First-principles data

CeFeSi (P4/nmm) was studied in DFT-r2SCAN, where its net magnetization equals 0.00 μ_B/atom. intermetallic ScNiZn (Cmcm) was studied in DFT-r2SCAN, where its net magnetization equals 0.00 μ_B/atom. Within DFT-r2SCAN, HfZrC (hafnium zirconium carbide) (Imma) is found to have a net magnetization of 0.00 μ_B/atom. Within DFT-r2SCAN, FeCo3Ga4 (P4/mmm) is found to have a net magnetization of 0.00 μ_B/atom. dititanium nitride (Fd-3m) was studied in DFT-r2SCAN, where its net magnetization equals 0.00 μ_B/atom. rhombohedral lanthanum aluminium oxide was studied in r²SCAN+rVV10, where its net magnetization equals 0.00 μ_B/atom. Within DFT-r2SCAN, Gd3B2N4 (Immm) (remark: the magnetic order is undecided) is found to have a net magnetization of 0.00 μ_B/atom. Within DFT-r2SCAN, Y5Al2O2 (yttrium aluminum oxide) (Imma) is found to have a net magnetization of 0.00 μ_B/atom. Cs2SrCl4 (cesium strontium chloride) (I4/mmm) was studied in DFT-r2SCAN, where its net magnetization equals 0.00 μ_B/atom. Within r²SCAN+rVV10, CaGaAlSe4 (calcium gallium aluminum selenide) (Ama2) is found to have a net magnetization of 0.00 μ_B/atom. TiSe5 (Cmcm) was studied in r²SCAN+D4, where its net magnetization equals 0.00 μ_B/atom. Within DFT-r2SCAN, K2Te5 (potassium telluride) (C2/m) is found to have a net magnetization of 0.00 μ_B/atom. CuCdGaSe3 (copper cadmium gallium selenide) (Cm) was studied in DFT-HSE06, where its net magnetization equals 0.00 μ_B/atom. Within DFT-r2SCAN, PbPtS (P213) is found to have a net magnetization of 0.00 μ_B/atom. Bi2O2(SO3) (P1) was studied in r²SCAN+rVV10, where its net magnetization equals 0.00 μ_B/atom. α-NiMoO4 (C2/m) was studied in DFT-r2SCAN, where its net magnetization equals 0.00 μ_B/atom.